Computed values

compound & case & theory & shortest phosphorus bond at the most stable domain-wall position [Å] & AIM charge of P (Bader partitioning) at its optimal site at the domain wall [e] & distance from P to its nearest bonded neighbor in the preferred domain [Å] & net Bader charge of P in the lower-energy domain [e] \\
\hline
P in place of N at the 180° domain wall on (21-30) in wurtzite GaN & an IDB* with a kink every 2½ cells, whose step moves those kinks, charge 0, one defect per 87 Å² of wall & r2SCAN+rVV10 & 2.20 & -1.12 & 2.20 & -1.11 \\